Simulation summary

## TiBeSi in I41md, tetragonal
r2SCAN results
density: 3.65 g/cm³
atomization energy per atom: 4.88 eV atom⁻¹
electronic density of states at the Fermi level N(EF): 0.121 per eV per atom

## SrGaSi in P-6m2, hexagonal
r2SCAN, for the best-conducting or the mean polarisation results
remark: above a zero of ε1 at 1.33 eV that is too damped to count
ħω_p of the lowest plasmon (most conductive polarisation or polarisation average): 12.80 eV

## Th2N2Te in I4/mmm, tetragonal
r2SCAN, of the electrons alone results
double refraction: 0.218
RI: 2.926

## Sc6ReTe2 in P-62m, hexagonal
r2SCAN results
degree of current spin polarization (negative when minority-spin dominated): 0.0 %
smallest principal value of the plasma frequency tensor: 1.81 eV
ωp (maximum over directions): 2.09 eV
resistivity–mean free path product: 27.2 10⁻¹⁶ Ω m²
minimum ρλ over the transport axes: 22.3 10⁻¹⁶ Ω m²
ρλ along the worst axis: 30.5 10⁻¹⁶ Ω m²

## ThPtAl in P-62m, hexagonal
r2SCAN results
volume: 21.4 A^3/atom

## Nb2Ni3S8 in Pbam, orthorhombic
r2SCAN results
calculated Kane parameter Ep for the transition across the lowest direct bandgap: 0.00 eV

## Tc2BeB2 in P4/mbm
a learned potential, which relaxed it where DFT didn't results
MLIP-optimized volume: 9.34 A^3/atom
energy of formation from structural optimisation using only a machine-learning force field: -0.502 eV atom⁻¹
distance to the convex hull for the structure optimised solely with a machine-learnt potential: -106 meV atom⁻¹

## inverse perovskite Sc3InN
r2SCAN results
E_form: -1.26 eV atom⁻¹

## NaLaMgTeO6 in R3
a learned potential, harmonic, on a structure that the potential relaxed and DFT didn't results
wavenumber of the lowest-lying q = 0 optical phonon computed with an ML potential (negative for an unstable mode): 44 cm-1
maximum phonon frequency at Γ from a machine-learned interatomic potential (no NAC): 796 cm-1
minimum phonon frequency over cell-doubling q-points with a machine-learned interatomic potential (negative values denote imaginary frequencies): 64 cm-1
imaginary soft-mode frequency from an ML potential (most negative value, 0 if none): 0 cm-1
MLIP maximum phonon frequency: 803 cm-1
⟨ωph⟩ (ML potential): 358 cm-1

## trigonal Rb2GeF6
HSE06, on the structure from r2SCAN, of the electrons alone results
refractive index n (HSE06): 1.427
HSE06-calculated refractive-index anisotropy Δn: 0.015
experiment: Rb2GeF6 (phase not stated): refractive index 1.3961 (at 589 nm, middle principal value)

## NaSrSb in Pnma, orthorhombic
r2SCAN+rVV10 results
highest hole effective mass in any crystal direction: 1.43 m_0
splitting between the top two valence bands at the VBM: 0.01 eV
closest approach in energy of the next band to the lowest conduction band in the vicinity of the CBM: 0.00 eV
minimum splitting between the top two valence bands near the VBM: 0.00 eV
averaged effective mass of the heavier carrier type (electron or hole): 0.67 m_0

## Rb2Lu2HfO6 in Cm
r2SCAN+rVV10 results
lowest optical phonon frequency at Γ: 54 cm-1
maximum zone-center phonon frequency with LO-TO splitting: 600 cm-1

## CeSiO4 in I41/amd
r2SCAN results
ε∞ (r2SCAN): 5.15

## Th2ReN3 in Immm, orthorhombic
r2SCAN+rVV10 results
formation energy with respect to competing phases: 65 meV atom⁻¹

## RhPdBe2 in Fm-3m, cubic
linear response in PBEsol results
λep: 0.14

## K2S2O7 in C2/m, monoclinic
r2SCAN results
magnetic moment per atom: 0.00 Bohr magnetons per atom

## WMo2Te6 in R3m, rhombohedral
HSE06+D3 results
calculated band gap: 1.03 eV

## K4HfTe3Cl2 in P21/m
r2SCAN+rVV10 results
calculated smallest valence-to-conduction band separation at the same k-point: 0.99 eV

## ScCO3(OH) in P-1, triclinic
r2SCAN+D4 results
volume: 13.2 A^3/atom

## Ge2ON2 in Cmc21, orthorhombic, gap: HSE06, wavelength: 589, thickness: 500
an independent-particle absorption spectrum (r2SCAN+rVV10, shifted to HSE06's gap) results
calculated absorption onset relative to the band gap: 0.27 eV
polarization-dependent absorption edge shift: 0.59 eV
α at λ = 589 nm: 0.00 per μm
theoretical maximum solar cell efficiency for a film 500 nm thick: 0.0 %
RI at 589 nm: 1.94
birefringence at 589 nm: 0.095
experiment: Ge2ON2 (phase not stated): refractive index 1.8 (film, GeO2 layer nitrided by long ammonia anneal)

## inverse spinel Mg2SnO4 in Imma, orthorhombic
HSE06 results
calculated smallest valence-to-conduction band separation at the same k-point: 4.48 eV

## TiCuGaSi in Pmmm
r2SCAN results
r2SCAN resistivity of a square wire of width 8 nm at 300 K: 20.3 μΩ-cm

## LiHfON in Pmmn, orthorhombic
r2SCAN results
conduction-band effective mass: 0.41 m_0

## Hg3V2O8 in P-1, triclinic
r2SCAN+rVV10 results
shear modulus: 22.9 GPa
Young's modulus E: 61.7 GPa